Calculated properties

| compound | space group | system | functional | remark | result |
|---|---|---|---|---|---|
| paraguanajuatite (bismuth selenide) | - | substitutional phosphorus impurity at the selenium site (3-fold site), 4.76% P-doped | PBE+D3(BJ) | - | unit cell dimension a 4.126 angstrom; unit-cell parameter c 28.36 angstrom; mean dopant-site bond length (CN = 3) 2.728 angstrom; volume change per atom -1.083 % |
| ordered W0.5Mo0.5Se2 | Pmma, no. 51 | - | r2SCAN+D3(BJ) | - | average volume per atom 20.5 Å³/atom |
| KCrAs2S7 | C2, no. 5 | - | PBEsol0 | - | magnetization M 0.27 μB per atom |
| KIn2Ga | F-43m | - | RPBE | - | highest Γ-point phonon frequency of the simulation cell 146.0 1/cm |
| InGa2Al2As5 | R3m, no. 160 | (11-20)-oriented surface, 4.0 Å thin film | LDA | - | calculated minimum direct band gap 1.799 eV |
| SnPtS2Se2 | Pm | - | HSE06 | - | calculated minimum direct band gap 1.121 eV |
| B1 lithium chloride | - | (001)-oriented surface, 15.4 Å thin film | r2SCAN+D3(BJ) | - | ionization potential (IP) 7.42 eV |
| SrCaPbSnO6 | Cm | - | PBE+D3(BJ) | doubtful | hole effective mass (harmonic mean over directions) 2.322 mₑ |
| ordered In0.5Al0.5Sb | R3m, no. 160 | substitutional cadmium impurity at the indium site, 1 in every 7 substituted | PET-OMat-S (machine-learned potential) | - | substitutional energy 0.37 eV |
| Si2CGe | Pmn2_1, no. 31 | (110)-oriented surface, 12.7 Å thin film | r²SCAN | - | ionization potential (IP) 4.79 eV |
| carbon | R-3m, no. 166 | nanosheet, thickness of 2 layers | LDA | - | energy of cleavage 0.15 J m⁻² |
| SnGe9 | Cm | - | GGA-PBE | - | unit cell dimension a 13.72 angstrom; lattice parameter b 4.147 angstrom; unit-cell parameter c 10.14 angstrom |
| ordered Sn0.125Si0.375Ge0.5 | Cm, no. 8 | neutral germanium monovacancy (site 6 of 8), cell size N_atoms = 48 | WC | doubtful: the moment doesn't fit the electron count, so bands are partly filled on this k-mesh | net magnetic moment of the simulation cell (spin only) 0.976 μB; largest atomic spin magnetic moment 0.052 μB |
| ordered Ge0.5Si0.5O2 | Cmmm, no. 65 | (010)-oriented surface, 9.2 Å thin film | HSE06@PBE | - | calculated bandgap 4.05 eV |
| antifluorite magnesium plumbide | - | (111)-oriented surface, 15.9 Å thin film | r²SCAN | - | EA 3.04 eV |
| beta-GaSe | P63/mmc | In substituting for Ga, 1 in 16 | PBE+D3(BJ) | - | unit cell dimension a 3.786 angstrom; unit-cell parameter c 16.10 angstrom; mean dopant-site bond length (CN = 4) 2.611 angstrom; volume change per atom 1.214 % |